DFT results

Within r²SCAN, the (110) surface of BeCdSi2N4 (I-4) is found to have a surface energy of 1.96 J/m2.
Within r²SCAN, the (010) surface of GaY (Cmcm) is found to have a surface energy of 0.85 J/m2.